r2SCAN gives Pt$_{6}$MgGe (space group P4/mmm) a bulk modulus K of 220 GPa.
r2SCAN predicts that AuRh$_{2}$Y$_{2}$ (space group P4/mbm) has a bulk modulus K of 117 GPa.
r2SCAN gives Zn$_{5}$PdZr$_{6}$ (space group Immm) a bulk modulus K of 117 GPa.
r2SCAN predicts that WV$_{3}$Zr$_{2}$ (space group R$\bar{3}$m) has a bulk modulus K of 138 GPa.
r2SCAN predicts that ScY$_{2}$Ca (space group P4/mmm) has a bulk modulus K of 34 GPa.
r2SCAN predicts that PtPd$_{8}$Nb$_{2}$ (space group C2/m) has a bulk modulus K of 206 GPa.
r2SCAN predicts that YNaO$_{2}$ (space group C2/c) has a bulk modulus K of 101 GPa.
r2SCAN+rVV10 gives HfGeSe$_{4}$ (space group Cmc2$_{1}$) a bulk modulus K of 32 GPa.
r2SCAN predicts that Ni$_{4}$La$_{2}$Si$_{3}$P (space group P4mm) has a bulk modulus K of 125 GPa.
r2SCAN gives Pt$_{2}$Co$_{2}$Zr$_{7}$ (space group Imm2) a bulk modulus K of 129 GPa.
r2SCAN predicts that Co$_{3}$HoB$_{2}$ (space group P6/mmm) has a bulk modulus K of 212 GPa.
r2SCAN+U gives W$_{3}$O$_{8}$ (space group Pbam) a bulk modulus K of 193 GPa.
r2SCAN gives SmCuIn (space group P-62m) a bulk modulus K of 79 GPa.
r2SCAN+U predicts that FeTi$_{5}$P$_{6}$O$_{24}$ (space group P1) has a bulk modulus K of 131 GPa.
r2SCAN gives FeCo4Ga3 (space group P4/mmm) a bulk modulus K of 187 GPa.
r2SCAN predicts that Cr$_{2}$Ba$_{3}$S$_{6}$ (space group R$\bar{3}$c) has a bulk modulus K of 58 GPa.
r2SCAN gives Sn$_{3}$Co$_{2}$Mn (space group Cmmm) a bulk modulus K of 99 GPa.
r2SCAN gives Ba12Au6Sn (space group Im-3) a bulk modulus K of 18 GPa.
r2SCAN predicts that Fe$_{3}$CrTa$_{2}$ (space group R$\bar{3}$m) has a bulk modulus K of 199 GPa.
r2SCAN+U gives FeKHBP$_{2}$O$_{9}$ (space group P$\bar{1}$) a bulk modulus K of 68 GPa.
r2SCAN predicts that Al$_{4}$Zn$_{4}$Ag$_{3}$ (space group P$\bar{1}$) has a bulk modulus K of 90 GPa.
r2SCAN predicts that FeWGe (space group F$\bar{4}$3m) has a bulk modulus K of 235 GPa.
r2SCAN predicts that Nb5Si3P (space group P63/mcm) has a bulk modulus K of 192 GPa.
r2SCAN+U predicts that Ca2FeAlO5 (space group Ima2) has a bulk modulus K of 142 GPa.